Simulation summary

Crystal & Space group & Case & Method & Remark & Result \\
\hline
gaseous SOF4 & - & name: thionyl tetrafluoride & PBE0-D3(BJ)//ωB97X-D3(BJ) & not checked against measurements & VIE 13.12 eV; adiabatic IP 12.03 eV; anion vertical detachment energy 4.54 eV \\
bare Co(0001) & - & F atom (bonded to Mo, and to Co of the surface; one of 3 alike) of intact adsorbed MoF6, coverage 1.19 per nm² & r²SCAN on r²SCAN+rVV10 geometries & at best metastable, as a reacted form is lower & ground-state Bader charge of F -0.69 e; Bader atomic charge q(F) in the core-hole final state, hole charge counted -0.03 e; adsorbate's uptake of Bader electrons in response to core ionisation (overstates the charge transfer) 0.68; spread of initial-state F 1s binding-energy shifts over like sites (maximum minus minimum) 0.18 eV \\
Sc-Al compound ScAl & #221 & chlorine at an interstitial site ($\mathrm{Cl_{i}}$), lowest-energy site, Cl coordinated by 2 Al and 4 Sc, relative to gas-phase Cl$_{2}$ & PBEsol on rescaled r²SCAN geometries & not checked against measurements & energy of solution ΔE$_{sol}$ (ZPE not included) 0.72 eV; heat of solution with the ZPE correction calculated in r2SCAN 0.76 eV \\
amorphous indium zinc oxide (1:3 In:Zn) with one O replaced by N & - & n-type limit (E$_{F}$ at the CBM), ½N$_{2}$ and ½O$_{2}$ reservoirs, O site with pre-defect bonds to Zn of 1.96, 1.96, 2.00 and 2.05 Å & DD-PBE0 & a learned potential made the glass; not checked against measurements, and a related check on crystals missed; one site in one model & formation energy in charge state +1 6.17 eV; formation energy in charge state -1 3.63 eV \\
4H-SiC & P63mc & Mg on C's site, on the 2a site with 4 Si neighbours at a mean 1.89 Å & r²SCAN with HSE06 band edges & an unsure finite-size correction; the host's gap may be too narrow & (+4/+3) charge transition level above the VBM 0.79 eV; (+4/+3) charge transition level below the CBM 2.35 eV; (+3/+2) charge transition level above the VBM 1.30 eV; (+3/+2) charge transition level below the CBM 1.83 eV \\
reaction RhCp(CO)2* → Rh(cyclo[CCHCHCHCH])(CO)2* + H* on Rh(211) & - & - & harmonic transition-state theory on RPBE//rev-vdW-DF2 & the barrier may be too low, as DFT didn't follow the whole path; it probably has a faster way to split & log10 of the reverse rate constant in s⁻¹ at 300 °C, per site at unit coverages 9.8; log10 of the reactive sticking probability at 300 °C 0.0 \\
polar orthorhombic (Pca21) Hf0.5Zr0.5O2 with Gd on 6.25% of the cation sites, Sc on 6.25% of the cation sites and compensating vacancies on 3.12% of the O sites & - & stress-free, one quasi-random Hf14Zr14Gd2Sc2O62 cell, single domain, axis 1 the long one and 3 along the polarization as counted from fluorite & PBEsol & not checked against measurements; the polar phase is strongly distorted & C11 307 GPa; C22 397 GPa; C33 392 GPa; C23 133 GPa; C13 101 GPa; C12 124 GPa \\
the reaction CH3CHCHC* → CH2CHCHC* + H* on Ru(10-11) & - & - & RPBE//rev-vdW-DF2 & not checked against measurements & reaction energy with each species adsorbed separately -0.23 eV \\
tungsten nitride W$_{2}$N & #141 & O randomly substituted for N, 3.1 defects per 100 lattice sites, i.e. 9% of the N sublattice & PBEsol & - & g(E$_{F}$), electronic density of states per atom at the Fermi level 0.57 states/(eV atom) \\
the reaction CF2O* → CF2* + O* on Ir(211) & - & - & rev-vdW-DF2 & not checked against measurements & reaction energy with each species adsorbed separately -0.56 eV \\
the transition state of the gas-phase addition WO2Cl2 + Si2H6 → WO(SiH3O)(SiH3)Cl2 & - & singlet path & ωB97X-D3(BJ) & - & r_Si–Si (bond being broken) 2.59 angstrom; Mayer bond order (MBO) of the Si–Si bond being broken 0.58; r_W–Si (forming bond) 2.75 angstrom; Mayer bond order (MBO) of the W–Si bond being formed 0.47; r_Si–O (forming bond) 2.05 angstrom; Mayer bond order (MBO) of the Si–O bond being formed 0.45 \\
aqueous cleavage of the Si-Sb bond of SiH2(OH)-SbH2 (a cluster model of antimony-doped silicon) by F⁻ & - & 3 added explicit waters, c(etchant) = 1 mol/L, along the associative path & B3LYP-D4/C-PCM & this method missed its lab check & Gibbs free energy increase at 25 °C between the two points that define the ωB97M-V barrier 53.7 kJ/mol \\
gaseous Ru(Me-amd)(CO)⁺ & - & triplet, cation of: carbonyl(N,N'-dimethylacetamidinato)ruthenium & ωB97M-V//ωB97X-D3(BJ) & - & ΔE$_{elec}$(singlet − triplet) 0.15 eV \\
amorphous form of AlOF & - & ligand transfer F* + HCl → Cl* + HF, which hands Cl to a top Al atom (originally bonded to 4 F and 2 O), simulation cell with a 1.39 nm² cross-section parallel to the surface & rev-vdW-DF2//r²SCAN+rVV10 & r2SCAN+rVV10 missed its lab check on barriers; a higher saddle may lie on the way; one site of one small amorphous model; the barrier may be largely the molecule's release from another site; the saddle may be that of another motion; the starting site has a lower form & intrinsic barrier from the adsorbed state 0.89 eV; E$_{TS}$ − E$_{separated}$ reactants 0.39 eV; energy barrier of the back reaction from an intermediate 0.53 eV; overall barrier including desorption (largest rise from any state to a later one) 0.89 eV \\
single gas-phase pair of neutral Si and Tc atoms & - & lowest-lying state found, unrestricted orbitals & scalar-relativistic r²SCAN & - & N↑ − N↓ at 1.1 Å separation 1; N↑ − N↓ at 1.2 Å separation 1; N↑ − N↓ at 1.3 Å separation 1; N↑ − N↓ at 1.4 Å separation 1; N↑ − N↓ at 1.5 Å separation 3; N↑ − N↓ at 1.6 Å separation 3 \\
gas-phase dissociative ionization e⁻ + Rh(EtCp)(cod) → Rh(cod) + EtCp⁺ + 2 e⁻ & - & cod: 1,5-cyclooctadiene & B2GP-PLYP-D3(BJ)//ωB97X-D3(BJ) & not checked against measurements; a ground state's spin is unsure & thermochemical reaction threshold ΔE(0 K) 12.16 eV \\
hydroxylated monoclinic ZrO$_{2}$(-111) surface with a bridging OH density of 4.5 nm⁻² & - & reaction O-Zr(NEtMe)3* + H2O → O-Zr(NEtMe)2(OH)* + HNEtMe (co-reactant's ligand exchange; following O-H* + Zr(NEtMe)4 → O-Zr(NEtMe)3* + HNEtMe; the grafted Zr is bonded to two O of the surface), cell cross-section 1.33 nm² parallel to the surface & rev-vdW-DF2//r²SCAN+rVV10 & r2SCAN+rVV10 missed its lab check on barriers; the barrier may be largely the molecule's release from another site & forward reaction barrier from the adsorbed state 0.93 eV; E$_{TS}$ − E(separated reactants) -0.12 eV; E$_{a}$,rev (from adsorbed products) 0.67 eV \\
H:Si$_{0.5}$Ge$_{0.5}$(100)-2×1 (two H per dimer, one on each atom) & - & reaction Si-H* + WF6 → Si-WF5* + HF (ligand exchange on a hydrogen-ended surface), cell cross-section 1.22 nm² parallel to the surface & HSE06-D3(BJ)//r²SCAN+rVV10 with a ωB97M-V cluster correction & not checked against measurements; one random arrangement of the alloy & precursor-state adsorption energy before reaction (negative = bound) -0.39 eV; energy change on going from the separated reactants to the separated products 0.78 eV; reaction energy from separated reactants to adsorbed products, before desorption 0.64 eV; product desorption energy 0.14 eV \\
diamond cubic Si & #227 & carbon at an interstitial site ($\mathrm{C_{i}}$), charge state -1, Cs symmetry & RPBE at r²SCAN's lattice & - & ⟨d(C–Si)⟩ (defect C, 3 neighbors, 64-site cell, 1 k-point) 1.796 angstrom \\
zinc-blende GaP & F-43m & Co on Ga's site, charge -1, 3 unpaired electrons & PBEsol & its small supercell probably lowers the symmetry & smallest eigenvalue of the on-site force-constant matrix of Co 11.7 eV/Å²; on-site force constant of Co along the intermediate principal axis 12.0 eV/Å²; on-site IFC of Co (stiffest axis) 12.0 eV/Å² \\
L12 Ir$_{3}$Zr & #221 & cell and coordinates from the r²SCAN meta-GGA & PBEsol & - & resistivity–mean free path product, constant-λ approximation 7.94 ×10⁻¹⁶ Ω m² \\
W(110), with half a layer of O in threefold hollows (2×1) & - & reaction H2 → H* + H*, 1.13 nm² cell & rev-vdW-DF2//r²SCAN+rVV10 & r2SCAN+rVV10 missed its lab check on barriers; the saddle may be that of another motion & transition-state energy relative to the adsorbed state 0.11 eV; energy of the transition state with respect to the separated reactants 0.06 eV \\
2H-S$_{2}$W & - & hydrogen at an interstitial site ($\mathrm{H_{i}}$), 2H polytype, at the measured lattice, charge 0, Cs symmetry, local vibrational mode: the 3rd highest of 4, a bend or wag of H across its bond to S & RPBE & - & vibrational frequency in the harmonic approximation 519 cm^-1 \\
the reaction SiClF2* → SiF2* + Cl* on Ni/Si-terminated NiSi(010) (axes b < a < c) & - & - & optB88-vdW//rev-vdW-DF2 & the same calculation in rev-vdW-DF2 missed its lab check & E$_{a}$ from the adsorbed reactant 0.16 eV \\